DFT results

breaking of the Ge-Sn bond in a cluster model of GeSn, Ge(OH)3-SnH3, on reaction with HF in the aqueous phase, 1 M etchant, 3 more waters treated explicitly, associative channel; ωB97M-V/C-PCM//B3LYP-D4 (remark: this method missed its lab check); Gibbs free energy barrier at 25 °C (largest rise from the reactants or any preceding minimum): 132.6 kJ/mol; log10 of the reaction rate per bond in 1/s from the Eyring equation at 25 °C with 1 M etchant: -10.4
germanium dangling bond back-bonded to three germanium atoms near the interface of Al2O3 with Ge(001), 0.6 Å into the Ge from interface 2, the lower (001) face of Ge against Al2O3, total charge +1, reaction: Ge-H + H on an anion → bare Ge + H2; HSE06 (remark: one path at one site in one model; a doubtful saddle; no saddle lies above both ends; not checked against measurements); energy of the transition state with respect to a lone neutral dangling bond, a free H2 molecule and a hole at the Ge VBM: 0.39 eV
clean Si(001)-(2×1) surface, band of the scissor of AsH2 bonded to Si (one mode per cell) at the reacting site after the step AsH3(g) → AsH2* + H* (at neighbouring atoms of two dimers in one row (bare Si and bare Ge)), 2.4 nm² supercell; PBEsol (remark: the product may have lower forms); ω_harm: 923 cm⁻¹
amorphous SiCN:H dielectric whose H atomic fraction is 39% (represented by Si36N22C28H54), one CH4 molecule; transition-state theory on PBE0-D3(BJ) on r2SCAN+rVV10 geometries (remark: not checked against measurements; the glass is a bond-switching model; uncertain by an order of magnitude or more; a real film may be far more permeable; in some cells one of the path's saddles is unconfirmed, so the barrier may be too low); median log10 gas permeability over 5 cells (mol·m⁻¹·s⁻¹·Pa⁻¹, dilute limit, 25 °C): -26.9; median log10 gas permeability over 5 cells (mol·m⁻¹·s⁻¹·Pa⁻¹, dilute limit, 200 °C): -22.6; median log10 gas permeability over 5 cells (mol·m⁻¹·s⁻¹·Pa⁻¹, dilute limit, 400 °C): -20.4
interstitial H near the interface of Si3N4 on Si(001), 1.3 Å into the amorphous Si3N4 from interface 2, bonded to 1 N at charge +1, bonded to 1 Si at charge -1; HSE06 (remark: one site in one model; one charge is only metastable; a lower state of another sort isn't counted; the defect moves or rebonds away from this site; its depth differs with its charge; this method missed its lab check; includes rebonding); ΔQ = (Σ m_i ΔR_i²)^½ between charge states 0 and -1: 7.1 amu^½ Å
Ni3Sn [Pmmn, No. 59], in the setting with a < b; r²SCAN (remark: not checked against measurements); S_F, summed over both spins: 30.1 Å⁻²; Fermi velocity averaged over the Fermi surface: 4.30 ×10⁵ m/s; density of states at the Fermi level: 0.570 states/(eV atom)
Sn in place of one Mo atom 4.1 Å below the Si-terminated Mo3Si(110) surface; rev-vdW-DF2 (remark: this method missed its lab check on pure metals); formation energy of substitutional Sn on the Mo site (relative to bulk solid α-Sn and Mo): 2.85 eV
bare anatase TiO2(101), ordered monolayer of the phosphonic acid C11H25O4P (R-PO(OH)2 → RPO3H* + H*, R = 11-hydroxyundecyl, H* on a surface anion), 2.58 molecules per nm², 1 per cell; optB88-vdW on rev-vdW-DF2 geometries (remark: not checked against measurements); energy change per molecule on reaction of the gas with the uncoated surface (negative if energy is released): -3.66 eV
gas-phase dissociative ionization e⁻ + InMe2(PH3) → InMe2⁺ + PH3 + 2 e⁻; CCSD(T)//ωB97X-D3(BJ) (remark: not checked against measurements); thermochemical threshold at 0 K: 6.08 eV
a shorted capacitor of tetragonal (P4mm) PbTiO3 (001) between Ir-ended IrAl(001) electrodes, 16 cation planes thick, ending in TiO2 below and PbO above, CsCl-type IrAl strained to fit the film, abrupt single-domain model; RPBE on r2SCAN+rVV10 geometries (remark: not checked against measurements; the electrode is strained by up to 8.3%; carriers spilled into the film in r2SCAN+rVV10, so barriers and fields reflect a pinned band edge, not the interface); up-minus-down polarization difference in n-type SBH, averaged over both electrodes: 0.47 eV
bilayer HfSe2 stacked AbC AcB with one layer rotated in plane by 180°, vertical pressure P_z = 4 GPa, site labels in bottom-up order, uppercase anions; HSE06-D3(BJ) on r2SCAN+rVV10 geometries (remark: not checked against measurements); electrostatic potential of the top vacuum region relative to the bottom one: 74.2 mV
interstitial O near the interface of SiO2 on Si(001) under 1.5% biaxial compression, 0.1 Å from interface 1 into the Si, q = 0: bonded to 2 Si, q = -2: bonded to 2 Si; HISS (remark: one site in one model; one charge is only metastable; the same calculation in HSE06 missed its lab check); (0/-2) charge transition level above the Si VBM: 2.69 eV